Computed values

SrNiSi2O6 (I4) by r²SCAN+U → volume per atom 13 Å³/atom
rhombohedral CuCr3O6 (R3), start: HSE06 by G0W0 from HSE06 → E_g (G0W0/HSE06) 1.54 eV, G0W0/HSE06 lowest spin-allowed direct bandgap 1.56 eV, energy separation between spin-up and spin-down conduction band minima from one-shot GW on HSE06 2.62 eV, valence band edge spin splitting (HSE06+G0W0) 1.67 eV